Formula & Space group & Case & Method & Remark & Result \\
\hline
amorphous gallium-zinc oxide (1:2 Ga:Zn) & - & O atom (neighbours Ga at 1.88 Å (which has 3 O), Zn at 1.95 Å (4 O), Zn at 2.01 Å (4 O), Zn at 2.17 Å (4 O); 3.53 Å from the defect) at an O vacancy holding one H (charge 0; as H on metal; the missing O was bonded to 2 Ga and 1 Zn; nearest metals Zn at 1.6 Å, Ga at 1.9 Å, Ga at 2.1 Å, Zn at 3.1 Å and Zn at 3.5 Å) & r²SCAN & a learned potential made the glass; this form is never the stable one in HSE06 & l = 0 component of the spin population in the atom's PAW augmentation sphere 0.006 electrons; p-orbital spin population in the atom's PAW sphere 0.075 electrons \\
monoclinic gallium oxide & - & Rh$_{\mathrm{Ga}}$, neutral defect on the octahedrally coordinated Ga site, orientation-averaged & r2SCAN + T-matrix and Boltzmann transport & this method missed its lab check & κ$_{ph}$ (T = 300 K, n$_{def}$ = 1 × 10¹⁷ cm⁻³) 18.7 W m-1 K-1; lattice thermal conductivity at 300 K for a defect concentration of 1 × 10¹⁸ cm⁻³ 18.7 W m-1 K-1; phonon contribution to the thermal conductivity at 300 K with 1 × 10¹⁹ defects per cm³ 18.7 W m-1 K-1; κ$_{ph}$ (T = 300 K, N$_{def}$ = 1 × 10²⁰ cm⁻³) 18.1 W m-1 K-1; phononic thermal conductivity at 300 K with 1 × 10²¹ defects per cubic centimetre 14.5 W m-1 K-1 \\
Si0.5Ge0.5(100)-(2×1), with one H on each dimer atom & - & etch step (*Si)Ge(OH)3 + H2O(g) + H2O(g) → *SiH + Ge(OH)4(g) + H2O(g) (H2O breaking the last Ge-Si back bond, with a second H2O as the proton's relay; once the site has reacted with 2 H2O), at the Ge that starts bonded to O at 1.78, O at 1.79, O at 1.80 and Si at 2.39 Å, whose 2.39 Å bond breaks, 1.22 nm² cell & rev-vdW-DF2//r2SCAN+rVV10 & r2SCAN+rVV10 missed its lab check on barriers; a lower path may exist; one random arrangement of the alloy & activation energy E$_{a}$ with respect to the adsorbed reactant state 1.94 eV; saddle-point energy relative to the separated-reactant asymptote 0.88 eV; overall energy barrier (largest increase from any state to a subsequent one, including desorption) 1.94 eV \\
interstitial nitrogen just below the aluminum-terminated (100) surface of NiAl & - & weakest-bound of 3 N_ads per cell (4.5 nm⁻²) taken to its lowest-energy site with depth between 2.15 and 4.3 Å, the rest remaining N_ads & rev-vdW-DF2 & this method missed its lab check on pure metals & energy with respect to surface-adsorbed N 2.34 eV \\
amorphous In-Ga-Zn oxide (In:Ga:Zn = 2:1:2) & - & Zn atom (bonded to 4 O at 1.95 to 2.05 Å), defect-free, quenched sample 7 & LAK on r2SCAN geometries & such values missed their lab check; a learned potential made the glass & QCC C_Q for Zn-67 8.2 MHz \\
rutile TiO2 with 1 Zn for Ti and 2 Sb for Ti in 16 formula units & - & lowest arrangement found, stress-free, space group P1 & r2SCAN+rVV10 & not checked against measurements; the rutile cell can't hold a distortion that may lower it; its symmetry isn't settled & calculated electronic band gap 2.25 eV \\
the first transition state in the aqueous cleavage of the Hf-N bond of HfF3-NH2 (a cluster model of the oxidised surface of a nitride of Hf) by HCl & - & 3 further explicit waters, etchant at 1 mol/L, its parts already together, a path on which the metal first binds the new group; at this point: Hf-Cl forms & ωB97M-V/SMD//B3LYP-D4 & - & Hf(central)–N(leaving) Wiberg index 0.41; net atomic charge of the hafnium centre from intrinsic atomic orbitals 1.79 e; q$_{IAO}$(leaving N) -0.76 e; Wiberg index of the developing Hf···Cl bond 0.26 \\
GeO$_{2}$ (amorphous) & - & one N2 molecule, at rest in the deepest energy well of a single cell, centered 3.22 Å from the closest atom of the undisturbed matrix, with a closest contact of 3.02 Å between N and O & r2SCAN+rVV10 & a learned potential made the glass & net charge of the molecule from Bader analysis -0.01 e; molecular bond length 1.112 Å; Δr$_{max}$ of the host atoms 0.05 Å; strain energy of the glass network 0.01 eV \\
MoCp2Cl2 adsorbed on Mo(110) precovered with 14.3 Zn per nm² & - & 1.75 nm² surface supercell & rev-vdW-DF2 & - & net Bader charge of the adsorbate -0.17 e; Δφ on adsorption -1.53 eV; highest harmonic vibrational frequency of the adsorbate 3186 1/cm \\
the reaction O3* → O2* + O* on Rh(211) precovered with 1.7 (Cp) per nm² & - & 1.78 nm² cell & optB88-vdW//rev-vdW-DF2 & the same calculation in rev-vdW-DF2 missed its lab check on clean surfaces' barriers; it may split as it lands; the search may have missed a lower arrangement of the layer; no saddle was found on the path & peak energy of the proposed pathway relative to the adsorbed products at infinite separation 2.88 eV \\
magnesium aluminate (MgAl$_{2}$O$_{4}$) & Fd$\bar{3}$m & spinel, uniaxial-stress tension along [111] & r²SCAN & - & shortest interatomic distance d(Mg–O) at the highest stress for pairs that were neighbours before straining 1.94 Å; largest separation of initially neighbouring magnesium and oxygen atoms at the highest stress reached 2.48 Å; shortest interatomic distance d(Al–O) at the highest stress for pairs that were neighbours before straining 1.88 Å; largest separation of initially neighbouring aluminum and oxygen atoms at the highest stress reached 2.05 Å \\
regular O atom near the interface of SiO2 on the polar faces of 4H-SiC & - & 2.5 Å into the amorphous SiO2 from interface 2, the C face, (000-1), of 4H-SiC against SiO2, total charge +1, reaction: H in a bond of the channel → H on the interface's O & r²SCAN & one path at one site in one model; the bonds that change differ from those named; may include a change elsewhere in the stack; not checked against measurements & E$_{a}$,fwd 1.57 eV; energy of the transition state relative to the final state 1.77 eV; energy of reaction (final minus initial state) -0.20 eV \\
wurtzite aluminum nitride & - & Hf$_{\mathrm{Al}}$–V$_{\mathrm{Al}}$ center, spin-3/2 center with charge +1, near-Cs symmetry & r2SCAN on HSE06 geometries & the ground state is unsure & total aluminum spin population 0.01 electrons; total hafnium spin population 0.00 electrons; total nitrogen spin population 2.99 electrons \\
Ti-for-Ir substitution at the coincidence-site-lattice interface of IrAl(110) with O-terminated α-quartz SiO$_{2}$(0001) & - & 1 solute per 1.27 nm², 10:6 surface unit cell match, twist angle 0°, SiO$_{2}$ strain 1.4% and -0.6% & r²SCAN & not checked against measurements; an idealized interface, with no sites tried inside the SiO2; the partner has distorted; the host has moments that may be an artifact; the conductor would break within itself first; the fracture surfaces are metastable; the bare oxygen-rich face may have a lower form & ΔE$_{FS}$ of a substitutional solute, bulk IrAl site to IrAl fracture surface (negative if bound) -3.65 eV \\
α-cristobalite SiO2(101) with 4.9 single silanols per nm² & - & O atom (in C10H10O3Sc; bonded to 2 O) of the adsorbed product of the step O-Sc(C5H5)2* + O3 → O-Sc(C5H5)(C5H5O3)* (earlier: ScCp3 binds at O-H and loses Cp as CpH), coverage 0.61 per nm² & HSE06 ΔSCF on r2SCAN+rVV10 geometries & not checked against measurements; the product may have lower forms; less sure, as electrons probably drifted into a level that the hole pulls down & O 1s core-level shift relative to O bonded to 2 O in gas-phase O$_{3}$ -7.61 eV \\
amorphous In-Ga-Zn oxide (In:Ga:Zn = 4:2:3) & - & O atom (bonded to 2 In, 1 Ga and 1 Zn; 3.54 Å from the defect) at interstitial H (charge +1; as a hydroxyl; nearest metals In at 2.6 Å, In at 2.7 Å, In at 2.8 Å, In at 2.9 Å and Ga at 3.1 Å) & HSE06 on r2SCAN geometries & such values missed their lab check; a learned potential made the glass & NQCC C_Q for ¹⁷O -3.37 MHz \\
zinc-blende ZnS & - & V$_{\mathrm{S}}$, spin-polarized, total moment 1 μB at charge state -1 and 0 μB at charge state -2 & HSE06 & - & mass-weighted lattice relaxation ΔQ between the -1 and -2 charge states 3.61 amu^½ Å; peak atomic displacement for the -1/-2 charge-state pair 0.20 Å \\
gas-phase ligand-exchange intermediate (reactants RuHF$_{4}$ + BH$_{3}$, products RuH$_{2}$F$_{3}$ + BH$_{2}$F) & - & quartet, with both the old and the new bonds & r2SCAN-D4//ωB97X-D3(BJ) & not checked against measurements & ΔH_298 with respect to the isolated reactants -95.3 kJ mol⁻¹ \\
pristine Ta(110) & - & ordered monolayer of the amine C6H7N (R-NH2 → RNH2*, R = phenyl), 2-molecule cell, 5.21 molecules/nm² & rev-vdW-DF2 & not checked against measurements & work function of the bare surface 5.01 eV \\
amorphous TiO2 & - & reaction Ti-O + CH3OH → Ti-OCH3 + H-O of one molecule with one Ti-O bond, at the bond with the lowest transition state found & rev-vdW-DF2 on r2SCAN+rVV10 geometries & barely checked against measurements; a learned potential made the glass; probably about 0.2 eV too low, to judge by coupled cluster on molecules; the search is unsure in glasses with a metal; the molecule may have easier ways to react; the attacked bond doesn't fully break & transition-state energy above the molecule's lowest state beside the bond 0.19 eV \\
ordered Mg$_{0.75}$Cd$_{0.25}$Te & P$\bar{4}$3m & B$_{\mathrm{i}}$, ordered alloy & HSE06 & a lower state may be missing; a further charge may be stable; this method missed its lab check & upper limit of the stable charge-state range 3 e; lowest stable charge state -1 e \\
hafnium silicate (HfSiO$_{4}$) & I4$_{1}$/amd & Al$_{\mathrm{Si}}$–H$_{\mathrm{i}}$ center, charge 0, atom: Al with 4 O at 1.70 to 1.80 Å, part of the defect & PBEsol ΔSCF on r2SCAN geometries & such values missed their lab check, which had only other elements & ΔE$_{B}$(Al 2p) relative to Al_Si (q = -1) 0.81 eV \\
baddeleyite-type hafnium oxide & - & W$_{\mathrm{Hf}}$–Zr$_{\mathrm{Hf}}$ center, charge state +2 & r²SCAN & such values missed their lab check & initial-state O 1s core-level binding-energy shift relative to the perfect crystal (single atom 3.0 Å from the defect center, lower value of the 2 inequivalent sites at that distance) 0.47 eV; initial-state ΔE$_{B}$(O 1s) w.r.t. perfect crystal (one atom at r = 3.0 Å from defect center, higher-valued of 2 site types at this r) 1.39 eV; initial-state ΔBE(O 1s) vs. defect-free crystal (single atom at r = 3.1 Å from defect center) 0.41 eV; initial-state ΔBE(O 1s) vs. defect-free crystal (single atom at r = 3.2 Å from defect center) 1.04 eV; initial-state ΔBE(O 1s) vs. defect-free crystal (single atom at r = 3.7 Å from defect center) 0.42 eV; initial-state ΔBE(O 1s) vs. defect-free crystal (single atom at r = 3.8 Å from defect center) 0.60 eV \\
N_O near the a-Al$_{2}$O$_{3}$/a-InGaZnO$_{4}$ interface & - & site in the amorphous InGaZnO$_{4}$ film, 6.6 Å off interface 2, bonds to 2 gallium, 1 indium and 1 zinc & TASK & one site in one model; a metastable level in HSE06; includes a wider rearrangement of the stack; not converged with the cell's size; an unsure charge correction; the same calculation in HSE06 missed its lab check & (+5/+4) charge transition level above the VBM of amorphous InGaZnO$_{4}$ 1.26 eV; (+4/+3) charge transition level above the VBM of amorphous InGaZnO$_{4}$ 1.43 eV \\
TaIr & Pmma & - & TASK & not checked against measurements; the lattice has imaginary phonons at 295 K in one or more functionals & specific Sharvin conductance, (001) plane 0.722 ×10¹⁵ S/m²; specific Sharvin conductance, (100) plane 0.623 ×10¹⁵ S/m²; specific Sharvin conductance, (010) plane 0.953 ×10¹⁵ S/m²; specific Sharvin conductance, (110) plane 0.952 ×10¹⁵ S/m²; specific Sharvin conductance, (101) plane 0.722 ×10¹⁵ S/m²; specific Sharvin conductance, (011) plane 0.958 ×10¹⁵ S/m² \\
gaseous SiH3(OSiMe3) & - & name: (trimethylsiloxy)silane & binary-encounter-Bethe (BEB) theory on Hartree-Fock orbitals with an ωB97M-V threshold & this method missed its lab check & maximum total electron-impact ionization cross section 17.0 Å² \\
MgO(111) with a bridging OH density of 13.1 nm⁻² & - & band of the C-H stretch of CH3 bonded to N (mixed with the antisymmetric C-H stretch of CH3 bonded to N; the 2nd highest in wavenumber of 3 such; 5 modes per cell) at the reacting site after the step O-H* + Hf(NMe2)4 → O-Hf(NMe2)3* + HNMe2, 0.9 nm² supercell & PBEsol & not checked against measurements; the product may have lower forms; rough, from few k-points & in-plane IR intensity per cell (x + y) 120 km/mol \\
c-boron phosphide & - & Ag$_{\mathrm{i}}$ & DD-RSH-CAM & a lower state may be missing; this method missed its lab check & upper limit of the stable charge-state range 1 e; lowest stable charge state 0.00 e \\
hydrogen interstitial (H_i) in a-In-Hf-Zn-O with In:Hf:Zn = 3:1:2 & - & - & HISS & a learned potential made the glass; leaves out levels buried in the valence band & standard deviation over sites of the occupied Kohn-Sham level of H, charge -1 0.23 eV \\
surface reaction SiH$_{2}$Cl$_{2}$_ad → SiH$_{2}$Cl_ad + Cl_ad on Si-terminated Mo$_{3}$Si(110) in the presence of 14.8 coadsorbed F per nm² & - & 1.35 nm² surface supercell & RPBE//rev-vdW-DF2 & the layer has a lower arrangement that the search missed; the surface itself rearranges; counts from the reactant's rearranged layer; the top may be too high, as its layer is in a higher form than the reactant's; may include a further rebuilding of the surface; it binds differently on the clean surface & ΔE$_{TS}$ relative to the clean surface (gas-phase reference for both) 3.99 eV \\
orthorhombic antimony trisulfide & - & Ca$_{\mathrm{Sb}}$, Wyckoff position 4c, coordinated by 6 S at an average distance of 2.84 Å & r2SCAN+rVV10 & - & Ca–S nearest-neighbour bond length for charge +1 2.79 Å; magnitude of the Ca displacement from its lattice site for defect charge +1 0.70 Å; Ca–S nearest-neighbour bond length for charge -1 2.84 Å; magnitude of the Ca displacement from its lattice site for defect charge -1 0.40 Å \\
the reaction N2H4* → 2 NH2* on Ru(0001) precovered with 2.9 CH2CHCH2 per nm² & - & 1.02 nm² cell & rev-vdW-DF2 & this method missed its lab check on clean surfaces' barriers; any barrier to entering the layer is left out & transition-state energy referenced to the vapour-phase reactant -0.82 eV \\